Within GFN1-xTB (tight binding), alpha-Ga2O3 [R-3c] is found to have an energy relative to the C2/m phase of 115.7 meV per atom.

Within SCAN, AlNbO4 [F-43m] (remark: doubtful: it includes the strain energy of another functional's geometry) is found to have an energy relative to the C2/m phase of 123.2 meV per atom.

CsBeAs [P6_3/mmc] was studied in LDA (remark: doubtful: it includes the strain energy of another functional's geometry), where its energy relative to the C2/m phase equals 86.52 meV per atom.

AgBiO2 [P2_1/m] was studied in PBEsol+D3(BJ) (remark: doubtful: it includes the strain energy of another functional's geometry), where its energy relative to the C2/m phase equals -47.46 meV per atom.

Within LDA, SiSSe [Ima2] (remark: doubtful: it includes the strain energy of another functional's geometry) is found to have an energy relative to the C2/m phase of 3.43 meV per atom.

Within RPA@r²SCAN, GaNbO4 [I-4] is found to have an energy relative to the C2/m phase of 147.9 meV per atom.

Within vdW-DF3-opt2, WAlO4 [Cmmm] (remark: doubtful: it includes the strain energy of another functional's geometry) is found to have an energy relative to the C2/m phase of 41.31 meV per atom.

Within r²SCAN+rVV10, AgBO2 [I-42d] (remark: doubtful: two programs disagree under rev-vdW-DF2) is found to have an energy relative to the C2/m phase of 11.36 meV per atom.